Calculated properties

Q: What does r²SCAN give for hexagonal MoP (space group #187) (WC-type, uniaxial tension along [0001], other stress components relaxed)?
A: The bond distance r_Mo–P (bond with the largest elongation, ε_tensile = 0%) is 2.453 angstrom, the bond distance r_Mo–P (bond with the largest elongation, ε_tensile = 1%) is 2.459 angstrom, the bond distance r_Mo–P (bond with the largest elongation, ε_tensile = 2.5%) is 2.469 angstrom, the bond distance r_Mo–P (bond with the largest elongation, ε_tensile = 5%) is 2.486 angstrom, the bond distance r_Mo–P (bond with the largest elongation, ε_tensile = 7.5%) is 2.503 angstrom and the bond distance r_Mo–P (bond with the largest elongation, ε_tensile = 10%) is 2.519 angstrom.